Formula, Symmetry, System, Functional, Remark, Result
TiV4W, F-43m, +1% biaxial strain in the (001) plane, DFT-HSE06, "doubtful: the cells may differ in a second way, such as a distortion that only some of them made, so their differences needn't come from the stated change", "N(E) within ~0.2 eV of EF 0.717 states/eV per atom; total energy per atom referenced to zero strain -5.561 meV atom⁻¹; average in-plane normal stress (+ tensile, − compressive) -0.235 GPa"
AuPd2Pt, No. 123, -, r²SCAN+rVV10, -, N(E) within ~0.2 eV of EF 1.473 states/eV per atom; ⟨vF⟩ 2.728 10⁵ m/s
NiPd2Ti, No. 123, -, DFT-HSE06, -, N(E) within ~0.2 eV of EF 0.285 states/eV per atom; ⟨vF⟩ 3.129 10⁵ m/s; GH 97.99 GPa; E_Hill 252.9 GPa; stiffness matrix element C11 301.6 GPa; stiffness matrix element C12 153.3 GPa
Ga2Ir2La, No. 139, -, HISS+SOC, -, N(E) within ~0.2 eV of EF 0.355 states/eV per atom
HfTiN2, I41/amd, on the lattice of HfZrN2, DFT-PBEsol, -, N(E) within ~0.2 eV of EF 0.430 states/eV per atom
BiSe2Ti, No. 187, -, DFT-HSE06, doubtful, N(E) within ~0.2 eV of EF 0.175 states/eV per atom
Au3BiTe4, No. 12, on the lattice of Ag3BiTe4, DFT-r2SCAN, -, N(E) within ~0.2 eV of EF 0.319 states/eV per atom
Sc3Zr, No. 65, -, DFT-PBEsol, -, N(E) within ~0.2 eV of EF 1.594 states/eV per atom; ⟨vF⟩ 2.189 10⁵ m/s; GH 29.88 GPa; E_Hill 77.65 GPa; polarization-averaged intraband plasma energy 3.617 eV; orientation-averaged ρλ product 10.52 10⁻¹⁶ Ω m²
Ni5Ta, No. 189, "-4.5% uniaxial strain along [0001], other dimensions held", OFR2, -, N(E) within ~0.2 eV of EF 0.708 states/eV per atom; total energy per atom referenced to zero strain 32.95 meV atom⁻¹; σ_uniaxial (tensile > 0) -21.07 GPa
Cd5Pt, No. 189, -, optB88-vdW, -, N(E) within ~0.2 eV of EF 0.288 states/eV per atom
AlFeMnPt, No. 216, -, DFT-PBEsol, -, N(E) within ~0.2 eV of EF 0.618 states/eV per atom; ⟨vF⟩ 1.492 10⁵ m/s; spin polarisation in the vicinity of the Fermi level 85.00 %; GH 85.39 GPa; E_Hill 225.9 GPa; stiffness matrix element C11 271.7 GPa
La4GeP, P4/mmm, -, DFT-HSE06, -, N(E) within ~0.2 eV of EF 0.545 states/eV per atom
CuZn3, No. 47, -, r²SCAN+SOC, -, N(E) within ~0.2 eV of EF 0.234 states/eV per atom; ⟨vF⟩ 11.47 10⁵ m/s
Al4Pt2Ru, No. 166, +2% uniaxial strain along [0001], DFT-PBEsol, -, N(E) within ~0.2 eV of EF 0.257 states/eV per atom; total energy per atom referenced to zero strain 4.157 meV atom⁻¹; σ_uniaxial (tensile > 0) 4.372 GPa
AsIn2N, No. 115, -1.6% biaxial strain in the (001) plane, v2-sregTM, -, N(E) within ~0.2 eV of EF 0.211 states/eV per atom; ⟨vF⟩ 3.026 10⁵ m/s
ordered Zr0.25Ti0.75Zn, No. 99, -, DFT-HSE06, -, N(E) within ~0.2 eV of EF 0.682 states/eV per atom